Formula & Space group & Method & Result \\
\hline
Ba2Sr3As4 & P2_1/c, #14 & r2SCAN+rVV10 & C44 27.9 GPa; C55 27.5 GPa; C66 24.5 GPa; C15 5.8 GPa; C25 1.7 GPa; C35 0.3 GPa \\
ordered Ge0.5Si0.5 & P-6m2, #187 & DFT (r2SCAN) & C11 179 GPa; C12 44.9 GPa; C13 26.7 GPa; C33 204 GPa; C44 49.7 GPa \\
Ti3TaCo2 & P4/mmm & DFT (r2SCAN) & C11 274 GPa; C12 86.7 GPa; C13 125 GPa; C33 211 GPa; C44 93.2 GPa; C66 55.5 GPa \\
Ti4Co5In & P4/mmm, #123 & DFT (r2SCAN) & C11 270 GPa; C12 101 GPa; C13 93.9 GPa; C33 261 GPa; C44 90.5 GPa; C66 98.0 GPa \\
ScNiSi3 & Cmmm & DFT (r2SCAN) & C11 263 GPa; C12 91.9 GPa; C13 51.1 GPa; C22 332 GPa; C23 66.8 GPa; C33 228 GPa \\
Zr3IrPt2Zn3 & P-62m, #189 & DFT (r2SCAN) & C11 241 GPa; C12 139 GPa; C13 150 GPa; C33 130 GPa; C44 68.1 GPa \\
LaMgIrZn2 & Imm2, #44 & DFT (r2SCAN) & C11 111 GPa; C12 63.0 GPa; C13 58.9 GPa; C22 110 GPa; C23 53.3 GPa; C33 106 GPa \\
Ba2YCoO5 & P21/c & r2SCAN+U & C46 1.3 GPa \\
Fe3CuSb12 & R-3 & DFT (r2SCAN) & C15 -1.5 GPa \\
Ti6AlSn & P-6m2, #187 & DFT (r2SCAN) & C11 170 GPa; C12 131 GPa; C13 66.8 GPa; C33 245 GPa; C44 51.1 GPa \\
Ba2SrB2S6 & C2/m, #12 & r2SCAN+rVV10 & C11 96.6 GPa; C12 15.3 GPa; C13 28.4 GPa; C22 97.0 GPa; C23 31.9 GPa; C33 51.7 GPa \\
Co5Si & Pmmn, #59 & DFT (r2SCAN) & C44 14.6 GPa; C55 133 GPa; C66 139 GPa \\